According to r2SCAN+rVV10 shifted to the HSE06 gap, C14H24N6Rb2 (P-1) has an onset of direct absorption at 10 per μm of 2.84 eV and a direct absorption at 589 nm of 1.8 per μm. According to r2SCAN with HSE06 band edges, WSi2 deposited on InGaAs2(001) (remark: this method failed a lab check: a barrier's change between two contacts on one III–V crystal; this method failed a lab check: a barrier's change between two nitrides or other such compounds on Si or Ge) has an electron barrier of -0.03 eV and a hole barrier of 0.54 eV. According to r2SCAN+SOC, negative charge carriers (e⁻) in η-Ni3Ti (P6_3/mmc) (remark: The undoped crystal's own electrons and holes change the coefficient by 10 μV/K or more up to 10²¹ per cm³ at 300 K, up to 10²¹ at 600 K and up to 10²¹ at 900 K, and the second set's often at heavier doping and lower temperature too. Those values, of which some even have their sign reversed, hang on the overlap, and on giving electrons and holes the same relaxation time) has a Seebeck coefficient at 600 K (doping 1e+20 per cm³) of 1 μV/K. At the r2SCAN with HSE06 band edges level, Va_Mg in double perovskite WMgCa2O6 (remark: further charges may be stable) shows a transition level above valence band (+2/-1) of 1.29 eV and a transition level below conduction band (+2/-1) of 3.56 eV. According to r2SCAN with HSE06 band edges, Ge_Zr in Zr3GeO8 (I-42m) (4d site at (0, 0.5, 0.25)) (remark: further charges may be stable) has a transition level above valence band (+3/0) of 0.70 eV, a transition level below conduction band (+3/0) of 5.02 eV, a transition level above valence band (0/-2) of 4.48 eV and a transition level below conduction band (0/-2) of 1.25 eV. According to r2SCAN meta-GGA, La2Ir (Pnma) has a field gradient Vzz (Ir) of 42.2 ×10²¹ V/m², a field gradient's asymmetry (Ir) of 0.56, a quadrupole coupling size (Ir) of 833 MHz and a highest NQR line (Ir) of 438 MHz. According to r2SCAN meta-GGA, the 189Os Mössbauer spectrum of Os4Tm5Ge10 (P4/mbm) has a quadrupole coupling (Os) of -7.16 mm/s, a field gradient Vzz (Os) of -10.1 ×10²¹ V/m² and a field gradient's asymmetry (Os) of 0.52. At the r2SCAN+U+rVV10 level, VNpHgI6 (P312) shows a field gradient Vzz (Hg) of -3.32 ×10²¹ V/m², a field gradient's asymmetry (Hg) of 0.00, a quadrupole coupling size (Hg) of 31.1 MHz and a highest NQR line (Hg) of 15.5 MHz. According to r2SCAN meta-GGA, BaMnS3 (C2/c) has a Neel temperature of 73 K, a mean field temperature of 193 K, a Curie Weiss temperature of -188 K, a magnon bandwidth of 37 meV and a fastest magnon speed of 15 km/s. At the r2SCAN meta-GGA level, Pt2Y3 (P-3m1) shows a field gradient Vzz (Pt) of 0.97 ×10²¹ V/m² and a field gradient's asymmetry (Pt) of 0.00. According to r2SCAN+SOC, Ti3CoAl3Si2 (P-62m) has an orbital moments (spins along c, Co) of 0.020 μB. According to HSE06+SOC, p-type carriers in YbB6 (Pm-3m) has a Seebeck coefficient at 900 K (doping 1e+18 per cm³) of -74 μV/K, a Seebeck coefficient at 900 K (doping 1e+19 per cm³) of -74 μV/K, a Seebeck coefficient at 900 K (doping 1e+20 per cm³) of -72 μV/K and a Seebeck coefficient at 900 K (doping 1e+21 per cm³) of -37 μV/K. At the r2SCAN+SOC level, CrB-type CoY shows an orbital moments (spins along [1 −0.14 0], Y) of -0.007 μB, an orbital moments (spins along [1 −0.14 0], Co) of 0.062 μB and an orbital moments (spins along c, Y) of -0.008 μB. At the r2SCAN meta-GGA level, the 193Ir Mössbauer spectrum of Ir2RhAc4 (C2/m) shows a quadrupole splitting (Ir) of -2.60 mm/s, a field gradient Vzz (Ir) of -16.8 ×10²¹ V/m² and a field gradient's asymmetry (Ir) of 0.07. According to GW (G₀W₀@r2SCAN), Ga2Ag2SeS3 (C2) has a computed least direct gap of 2.32 eV, a computed band gap with spin-orbit coupling of 2.31 eV and a computed least direct gap with spin-orbit coupling of 2.31 eV. At the r2SCAN+rVV10 level, OsNaH2Br8 (C2/m) shows a quadrupole coupling size (Os) of 141 MHz and a highest NQR line (Os) of 76.9 MHz.